Calculated properties

ordered Sn0.5Ge0.5 (Pmma), (001) face, 18.5 Å slab, dangling bonds saturated with H / PBEsol / density of states within about 0.2 eV of the Fermi energy: 0.055 states/eV per atom / γ (relative to bulk and molecular H2): 0.774 J/m^2
Ti2Nb2CN3 (P4/mmm), (110) face, 4.3 Å thick film / r²SCAN / E_surf: 1.46 J/m^2
CrPdAgAu (Pmmm) / SevenNet-l3i5 (machine-learned potential) / bulk modulus B0: 123 GPa
ordered Hf0.5Zr0.5Re2 (P6_3mc) / r²SCAN / density of states within about 0.4 eV of the Fermi energy: 0.821 states/eV per atom / enthalpy of mixing ΔH_mix from the P63/mmc end members HfRe2 and ZrRe2: 0.423 meV/atom
Co2PdCuO (P4/mmm) / PBEsol / density of states within about 0.4 eV of the Fermi energy: 1.054 states/eV per atom / spin polarization near EF: -75.54 % / maximum local spin moment: 1.307 μ_B
C14 Laves phase TaCo2, substitutional Zr impurity at the Co site (site 1 of 2), substituted fraction x = 1/24 / r²SCAN (remark: doubtful: two programs disagree under PBEsol) / total spin magnetic moment of the cell: 35.27 μ_B
In2TiO3 (Pnma), (100) face, 17.9 Å thick film / vdW-DF-cx (remark: doubtful: it includes the strain energy of another functional's geometry) / E_surf: 0.52 J/m^2
FeIr2Ni (I-4m2) / PBEsol (remark: without LO-TO splitting) / highest phonon wavenumber at q = 0 (without LO–TO splitting): 239 cm^-1
CaTlI3 (P2_1/m), two-dimensional crystal, 1-layer / HSE06 / IP: 6.46 eV
AuCu2SiS4 (I-42m) / r²SCAN / lattice constant a: 5.422 Å / unit cell dimension c: 10.09 Å / theoretical density: 5.380 g/cm^3 / mean NN distance: 2.221 Å / shortest nearest-neighbor distance: 2.142 Å
Zr2Zn3Sn3 (Pmmm) / r²SCAN / density of states within about 0.4 eV of the Fermi energy: 0.444 states/eV per atom
Ga3P2As (C2/m) / OFR2 (remark: doubtful: it includes the strain energy of another functional's geometry) / formation energy from the elements: -0.29 eV atom⁻¹
Zr4GaSnC2 (P-6m2), (11-20) face, 8.3 Å thick film / HSE06 (remark: doubtful: it includes the strain energy of another functional's geometry) / E_surf: 2.11 J/m^2
Ga6PAs5 (P-4m2), neutral Ga vacancy (site 3 of 3), 24-atom simulation cell, with respect to the elemental phases / OFR2 / energy of formation: 3.81 eV
Sc5Co4Ga (P4/mmm), (110) face, 8.8 Å thick film / r²SCAN (remark: doubtful) / spin polarization near EF: -18.81 %
FeSeS (P213) / r²SCAN / formation energy from the elements: -0.38 eV atom⁻¹